Relaxed structures from a DFT study of the aqueous cleavage of the Si-N bond of Si(NHSiH3)2(OH)-NHSiH3 (a cluster model of silicon nitride) by HO2⁻ (keeping its O-O bond); 3 further explicit waters

They can include metastable forms and fragments. Learned potentials proposed many of the starting structures.

The reactants' complex (20 H, 3 N, 6 O and 4 Si atoms, charge -1, singlet), relaxed in B3LYP-D4 in a continuum of water:
33
pbc="F F F"
O 0.903 -1.049 -0.77
Si -0.396 -0.211 -0.33
N -0.216 1.472 -0.7
Si -1.388 2.519 -1.393
N -0.709 -0.291 1.376
Si -0.803 1.049 2.451
N -1.859 -0.763 -1.077
Si -3.351 -1.072 -0.273
O 3.018 0.31 -1.365
O 2.861 1.488 -0.541
O 2.261 -2.048 1.247
O 3.264 0.395 1.895
O 0.732 -2.978 -2.571
H 2.166 -0.222 -1.166
H 0.744 1.823 -0.644
H -0.879 3.914 -1.319
H -1.686 2.233 -2.826
H -2.683 2.448 -0.67
H -0.701 -1.212 1.815
H 0.477 1.802 2.583
H -1.152 0.528 3.8
H -1.841 2.031 2.047
H -1.836 -0.967 -2.076
H -3.286 -2.212 0.682
H -3.842 0.102 0.495
H -4.364 -1.408 -1.308
H 3.043 1.142 0.377
H 2.955 -2.61 0.873
H 1.727 -1.718 0.456
H 2.913 -0.52 1.731
H 2.635 0.799 2.513
H 0.515 -2.543 -3.408
H 0.778 -2.231 -1.902

The products' complex (20 H, 3 N, 6 O and 4 Si atoms, charge -1, singlet), relaxed in B3LYP-D4 in a continuum of water:
33
pbc="F F F"
O 1.297 -0.194 0.813
Si -0.179 -0.787 0.858
N -0.638 -1.658 -0.552
Si -2.212 -1.699 -1.265
N -1.429 0.354 1.194
Si -2.715 0.341 2.343
N 1.703 1.479 -3.025
Si -0.027 1.299 -2.958
O -0.312 -1.981 2.076
O -0.006 -1.437 3.395
O 1.663 2.434 0.676
O 2.823 -0.612 -1.363
O 2.638 -1.127 2.859
H 2.086 2.329 -2.605
H 0.097 -2.159 -1.051
H -2.641 -0.391 -1.828
H -3.249 -2.103 -0.28
H -2.188 -2.69 -2.371
H -1.348 1.223 0.662
H -2.375 1 3.634
H -3.88 1.072 1.778
H -3.114 -1.055 2.639
H 2.136 1.351 -3.942
H -0.784 2.258 -3.811
H -0.445 1.507 -1.554
H -0.353 -0.071 -3.415
H 0.989 -1.387 3.375
H 0.944 2.77 0.122
H 1.502 1.447 0.721
H 2.483 0.089 -1.967
H 2.265 -0.5 -0.547
H 3.037 -0.396 3.354
H 2.234 -0.707 2.035

An intermediate (20 H, 3 N, 6 O and 4 Si atoms, charge -1, singlet), relaxed in B3LYP-D4 in a continuum of water:
33
pbc="F F F"
O -1.109 0.977 -1.18
Si 0.301 -0.042 -0.837
N -0.669 -1.464 -0.557
Si -2.38 -1.567 -0.564
N 1.061 0.239 -2.391
Si 2.336 -0.674 -3.097
N 0.72 0.962 0.564
Si 2.357 1.159 1.087
O 1.904 -0.989 -0.521
O 1.868 -2.119 0.377
O -0.47 -0.427 2.729
O -2.567 2.516 0.53
O -2.754 1.06 2.948
H -1.482 0.877 -2.066
H -0.169 -2.293 -0.24
H -2.993 -1.203 -1.872
H -3.065 -0.743 0.468
H -2.744 -2.987 -0.292
H 0.662 0.974 -2.972
H 3.704 -0.423 -2.568
H 2.388 -0.261 -4.534
H 2.114 -2.144 -3.101
H 0.141 1.795 0.682
H 2.367 2.299 2.048
H 3.338 1.489 0.021
H 2.865 -0.02 1.842
H 2.231 -1.746 1.202
H -0.043 0.014 1.946
H -0.656 -1.329 2.427
H -2.633 2.008 1.368
H -2.052 1.935 -0.083
H -2.629 1.63 3.722
H -1.941 0.495 2.915

An intermediate (20 H, 3 N, 6 O and 4 Si atoms, charge -1, singlet), relaxed in B3LYP-D4 in a continuum of water:
33
pbc="F F F"
O -0.421 1.4 0.307
Si -0.438 -0.108 -0.431
N -1.738 0.806 -1.77
Si -2.993 1.858 -1.031
N -1.681 -1.249 -0.024
Si -1.585 -2.327 1.318
N 0.635 -0.452 -1.754
Si 2.04 -1.442 -1.606
O 0.669 -0.831 0.753
O 1.212 0.118 1.731
O 1.546 3.077 -0.792
O 3.222 1.505 0.813
O 1.303 -1.254 3.943
H 0.737 2.589 -0.527
H -1.157 1.376 -2.396
H -2.415 3.203 -0.854
H -4.136 1.924 -1.973
H -3.443 1.268 0.243
H -2.517 -1.339 -0.599
H -2.905 -3.023 1.379
H -0.557 -3.395 1.208
H -1.403 -1.649 2.628
H 0.352 -0.249 -2.71
H 1.782 -2.803 -1.066
H 2.559 -1.626 -2.994
H 3.146 -0.847 -0.816
H -2.156 0.092 -2.378
H 2.244 2.593 -0.293
H 0.182 1.257 1.094
H 3.796 0.915 0.302
H 2.465 0.91 1.141
H 1.255 -0.72 3.081
H 0.399 -1.575 4.076

An intermediate (20 H, 3 N, 6 O and 4 Si atoms, charge -1, singlet), relaxed in B3LYP-D4 in a continuum of water:
33
pbc="F F F"
O 0.369 1.601 0.043
Si 0.587 -0.051 0.16
N -0.026 -0.908 1.561
Si -1.321 -2.058 1.415
N 1.599 -0.9 -0.966
Si 1.059 -1.436 -2.514
N 2.268 0.46 1.259
Si 3.248 1.807 0.583
O -0.854 -0.444 -0.795
O -1.693 0.708 -1.136
O -2.524 0.158 -3.542
O -1.535 1.242 2.938
O -3.267 1.463 0.777
H 1.933 0.733 2.191
H 0.617 -1.117 2.324
H -2.652 -1.436 1.232
H -1.356 -2.792 2.712
H -1.125 -3.078 0.352
H 2.569 -1.111 -0.741
H 2.274 -1.946 -3.216
H 0.497 -0.356 -3.366
H 0.086 -2.56 -2.497
H 2.842 -0.375 1.421
H 2.686 3.077 1.078
H 3.244 1.727 -0.889
H 4.635 1.646 1.08
H -0.476 1.693 -0.477
H -1.719 0.052 -4.069
H -2.188 0.373 -2.609
H -2.2 1.378 2.221
H -0.95 0.553 2.555
H -3.965 0.799 0.88
H -2.663 1.101 0.037
